First-principles data

crystal & method & remark & Ti-Cl bond length in the transition state (breaking bond) [Å] & TS Al···Cl distance (bond formation) [Å] & absolute value of the transition-state imaginary frequency, frozen slab [cm⁻¹] & Bader charge on the adsorbate in the transition state (net) [e] & zero-point energy correction to the forward activation energy [eV] \\
\hline
the reaction Al(CH3CH(CH2)CH3)2* + TiCl4* → Al(CH3CH(CH2)CH3)2Cl* + TiCl3* on Al-terminated Al3Ti(110) & rev-vdW-DF2 & further bonds break past the saddle & 3.55 & 2.53 & 54 & -1.71 & -0.01 \\
reaction Al(N(CH3)2)3* + TiCpCl3* → Al(N(CH3)2)3Cl* + TiCpCl2* on Al-terminated γ-TiAl(110) & rev-vdW-DF2 & close to its periodic image, so may depend on the cell's size & 3.06 & 2.96 & 107 & -2.01 & 0.02 \\